r2SCAN + spin-orbit coupling predicts that C8H12S2 (Cmce) has a valence spin splitting of 0.00 meV, a valence spin splitting coefficient α of 0.00 eV Å, a conduction spin splitting of 0.00 meV and a conduction spin splitting coefficient α of 0.00 eV Å.

r2SCAN + spin-orbit coupling gives Zn2Ga2O5 (R3m) a valence spin splitting of 0.00 meV and a conduction spin splitting of 0.00 meV.

r2SCAN + spin-orbit coupling predicts that Pd2Sc2O7 (Fd-3m) has a valence spin splitting of 0.00 meV, a valence spin splitting coefficient α of 0.00 eV Å, a conduction spin splitting of 0.00 meV and a conduction spin splitting coefficient α of 0.00 eV Å.

r2SCAN + spin-orbit coupling predicts that KBC4O8 (Cmcm) has a valence spin splitting of 0.00 meV, a valence spin splitting coefficient α of 0.00 eV Å, a conduction spin splitting of 0.00 meV and a conduction spin splitting coefficient α of 0.00 eV Å.

r2SCAN + spin-orbit coupling predicts that ordered KNa0.5Li0.5Se (Ibam) has a valence spin splitting of 0.00 meV, a valence spin splitting coefficient α of 0.00 eV Å, a conduction spin splitting of 0.00 meV and a conduction spin splitting coefficient α of 0.00 eV Å.

r2SCAN + spin-orbit coupling predicts that C8H20BiCuI5N (P-1) has a valence spin splitting of 0.00 meV, a valence spin splitting coefficient α of 0.00 eV Å, a conduction spin splitting of 0.00 meV and a conduction spin splitting coefficient α of 0.00 eV Å.

r2SCAN + spin-orbit coupling predicts that K2C6O4Br2·2H2O (P2_1/c) has a valence spin splitting of 0.00 meV, a valence spin splitting coefficient α of 0.00 eV Å, a conduction spin splitting of 0.00 meV and a conduction spin splitting coefficient α of 0.00 eV Å.

r2SCAN + spin-orbit coupling predicts that C6H13N3O11P2Zn2 (P-1) has a valence spin splitting of 0.00 meV, a valence spin splitting coefficient α of 0.00 eV Å, a conduction spin splitting of 0.00 meV and a conduction spin splitting coefficient α of 0.00 eV Å.

r2SCAN + spin-orbit coupling predicts that ordered BaTe0.5S0.5 (R-3m) has a valence spin splitting of 0.00 meV, a valence spin splitting coefficient α of 0.00 eV Å, a conduction spin splitting of 0.00 meV and a conduction spin splitting coefficient α of 0.00 eV Å.

r2SCAN + spin-orbit coupling gives Ca4CdO5 (I4/m) a valence spin splitting of 0.00 meV, a valence spin splitting coefficient α of 0.00 eV Å, a conduction spin splitting of 0.00 meV and a conduction spin splitting coefficient α of 0.00 eV Å.

r2SCAN + spin-orbit coupling gives Ba2ThF8 (I4/mmm) a valence spin splitting of 0.00 meV, a valence spin splitting coefficient α of 0.00 eV Å, a conduction spin splitting of 0.00 meV and a conduction spin splitting coefficient α of 0.00 eV Å.

r2SCAN + spin-orbit coupling gives ordered SrCd0.5Zn0.5OS (P3m1) a valence spin splitting of 0.00 meV and a conduction spin splitting of 0.00 meV.

r2SCAN + spin-orbit coupling predicts that K3PaSe4 (Cmmm) has a valence spin splitting of 0.00 meV, a valence spin splitting coefficient α of 0.00 eV Å, a conduction spin splitting of 0.00 meV and a conduction spin splitting coefficient α of 0.00 eV Å.

r2SCAN + spin-orbit coupling gives CaMg2BiP (P3m1) a valence spin splitting of 0.00 meV, a conduction spin splitting of 5 meV and a conduction spin splitting coefficient α of 0.34 eV Å.

r2SCAN + spin-orbit coupling gives RhSF (P3m1) a valence spin splitting of 6 meV, a valence spin splitting coefficient α of 0.10 eV Å and a conduction spin splitting of 120 meV.

r2SCAN + spin-orbit coupling gives ZrP2Se6 (R3) a valence spin splitting of 52 meV and a conduction spin splitting of 42 meV.

r2SCAN + spin-orbit coupling gives CaAg2SiTe4 (I-42m) a valence spin splitting of 18 meV, a valence spin splitting coefficient α of 0.44 eV Å and a conduction spin splitting of 0.00 meV.

r2SCAN + spin-orbit coupling gives C12H12F6N2O4Si (P2_1/c) a valence spin splitting of 0.00 meV, a valence spin splitting coefficient α of 0.00 eV Å, a conduction spin splitting of 0.00 meV and a conduction spin splitting coefficient α of 0.00 eV Å.

r2SCAN + spin-orbit coupling predicts that KBeInCl4 (P2_1/m) has a valence spin splitting of 0.00 meV, a valence spin splitting coefficient α of 0.00 eV Å, a conduction spin splitting of 0.00 meV and a conduction spin splitting coefficient α of 0.00 eV Å.

r2SCAN + spin-orbit coupling gives PdIrVO6 (P-31c) a valence spin splitting of 0.00 meV, a valence spin splitting coefficient α of 0.00 eV Å, a conduction spin splitting of 0.00 meV and a conduction spin splitting coefficient α of 0.00 eV Å.

r2SCAN + spin-orbit coupling gives Sr2ZnBiAs (P21/m) a valence spin splitting of 0.00 meV, a valence spin splitting coefficient α of 0.00 eV Å, a conduction spin splitting of 0.00 meV and a conduction spin splitting coefficient α of 0.00 eV Å.

r2SCAN + spin-orbit coupling gives Be3WN4 (Pmn21) a valence spin splitting of 8 meV and a conduction spin splitting of 40 meV.

r2SCAN + spin-orbit coupling gives CsLiSe (P4/nmm) a valence spin splitting of 0.00 meV, a valence spin splitting coefficient α of 0.00 eV Å, a conduction spin splitting of 0.00 meV and a conduction spin splitting coefficient α of 0.00 eV Å.

r2SCAN + spin-orbit coupling gives CsTlZnF4 (P2_1/m) a valence spin splitting of 0.00 meV, a valence spin splitting coefficient α of 0.00 eV Å, a conduction spin splitting of 0.00 meV and a conduction spin splitting coefficient α of 0.00 eV Å.

r2SCAN + spin-orbit coupling gives Ba2SnSbAs (P2_1/m) a valence spin splitting of 0.00 meV, a valence spin splitting coefficient α of 0.00 eV Å, a conduction spin splitting of 0.00 meV and a conduction spin splitting coefficient α of 0.00 eV Å.

r2SCAN + spin-orbit coupling gives KZrSe2F (P2_1/m) a valence spin splitting of 0.00 meV, a valence spin splitting coefficient α of 0.00 eV Å, a conduction spin splitting of 0.00 meV and a conduction spin splitting coefficient α of 0.00 eV Å.

r2SCAN + spin-orbit coupling gives CsTiO(AsO4) (Pna2_1) a valence spin splitting of 0.00 meV and a conduction spin splitting of 0.00 meV.

r2SCAN + spin-orbit coupling predicts that K2HgSn (Cmcm) has a valence spin splitting of 0.00 meV, a valence spin splitting coefficient α of 0.00 eV Å, a conduction spin splitting of 0.00 meV and a conduction spin splitting coefficient α of 0.00 eV Å.

r2SCAN + spin-orbit coupling gives HgGa2Se2 (R-3m) a valence spin splitting of 0.00 meV, a valence spin splitting coefficient α of 0.00 eV Å, a conduction spin splitting of 0.00 meV and a conduction spin splitting coefficient α of 0.00 eV Å.

r2SCAN + spin-orbit coupling predicts that ScSnF5 (C2/c) has a valence spin splitting of 0.00 meV, a valence spin splitting coefficient α of 0.00 eV Å, a conduction spin splitting of 0.00 meV and a conduction spin splitting coefficient α of 0.00 eV Å.

r2SCAN + spin-orbit coupling predicts that LaCe2GeN5 (I4/mcm) has a valence spin splitting of 0.00 meV, a valence spin splitting coefficient α of 0.00 eV Å, a conduction spin splitting of 0.00 meV and a conduction spin splitting coefficient α of 0.00 eV Å.

r2SCAN + spin-orbit coupling predicts that C8H7NO3 (Pc) has a valence spin splitting of 0.00 meV and a conduction spin splitting of 0.00 meV.